DFT results

Calculations on Nb:MgZnO$_2$ (Pmc2₁) at [Nb] = 6.6×10²⁰ cm⁻³, i.e. 3.12% of the Zn sites (neutral dopants arranged periodically in an ordered alloy, fixed undoped r2SCAN cell, without spin-orbit interaction) with TASK on r2SCAN geometries (remark: not checked against measurements) yield a mean energy of the minority-spin Nb d level in the conduction band (above the valence band edge) of 6.30 eV, a bottom of the minority-spin Nb d level in the conduction band (above the valence band edge) of 6.04 eV, a top of the minority-spin Nb d level in the conduction band (above the valence band edge) of 6.70 eV, a filling of the minority-spin Nb d level in the conduction band of 0.0 % and a share on Nb of the minority-spin Nb d level in the conduction band of 64 %.
With r²SCAN, we obtain for heavily doped β-Ga$_2$O$_3$ (C2/m) in which Nb occupies 1.67% of the Ga positions (N_Nb = 6.3×10²⁰ cm⁻³) (periodic supercell, dopant charge state q = 0, site next to 6 O, undoped r2SCAN cell parameters, site point group m, SOC not included) (remark: not checked against measurements; dopant states pin the Fermi level, so the carrier count is an estimate) a mean energy of the minority-spin Nb d level in the conduction band (above the valence band edge) of 4.56 eV, a bottom of the minority-spin Nb d level in the conduction band (above the valence band edge) of 4.29 eV, a top of the minority-spin Nb d level in the conduction band (above the valence band edge) of 4.93 eV, a filling of the minority-spin Nb d level in the conduction band of 0.0 % and a share on Nb of the minority-spin Nb d level in the conduction band of 64 %.